First-principles data

perovskite cell of 8 SrTiO3 units with co-substitution of 1 Sr by Na and 1 Ti by Ta, 1 SQS, σ = 0, Cm, a_pc ≤ b_pc ≤ c_pc, monodomain, 0 K, clamped lattice / LDA (remark: the same calculation in r2SCAN+rVV10 missed its lab check; a very soft mode makes the permittivity uncertain along one axis; the cell is polar, so this may be a frozen ferroelectric's response; its symmetry isn't settled; omits the quantum motion that keeps real SrTiO3 non-polar) / isotropic average of the static dielectric tensor: 201 / ε_s along a: 236 / static dielectric constant along b: 183 / c-axis static dielectric constant: 183
polar Pca2₁ phase of Hf0.5Zr0.5O2 with 9.38 cat.% Y and 9.38 cat.% V, fully relaxed Hf13Zr13Y3V3O64 supercell, one special quasi-random structure / LDA / direction-averaged clamped-strain static permittivity: 37.2 / long-axis (a) static dielectric constant, strain-clamped: 32.9 / constant-strain static dielectric constant, b-axis component: 35.6 / ε_33^S (static, polar axis c): 43.0
m-phase Hf0.5Zr0.5O2 (P21/c), Sr dopant at 3.12% of cation sites, O vacancies at 1.56% (charge-compensating) and 1.56% (uncompensated) of O sites, fully relaxed Zr16Hf15SrO62 supercell, one special quasi-random structure / r2SCAN (remark: not checked against measurements) / direction-averaged clamped-strain static permittivity: 19.1 / ⟨ε_∞⟩: 4.86 / lowest principal static dielectric constant at constant strain: 15.8 / intermediate principal clamped static permittivity ε^S: 20.1 / highest principal component of the static clamped-strain permittivity: 21.5
calcium and tantalum co-doped Hf0.5Zr0.5O2, monoclinic P21/c polymorph, 6.25% and 12.5% of cation sites respectively, fully relaxed Hf13Zr13Ta4Ca2O64 supercell, one special quasi-random structure / LDA / direction-averaged clamped-strain static permittivity: 19.0 / lowest principal static dielectric constant at constant strain: 15.4 / intermediate principal clamped static permittivity ε^S: 19.8 / highest principal component of the static clamped-strain permittivity: 21.8